## orthorhombic YScGaN3 (space group Imm2), +3% biaxial strain in the (001) plane, other dimensions held
MACE-MPA-0+D3(BJ) (machine-learned potential) results
E_strained − E_unstrained: 26.89 meV/atom
mean biaxial stress (tension positive): 11.49 GPa

## orthorhombic PtAgCuAl (space group Pmmm), -1.6% uniaxial strain along [010]
optB88-vdW results
electronic density of states near the Fermi level (within about 0.2 eV): 0.374 states/eV per atom
mean magnitude of the group velocity on the Fermi surface: 7.243 10⁵ m/s
E_strained − E_unstrained: 0.789 meV/atom
uniaxial normal stress (compression negative): -0.927 GPa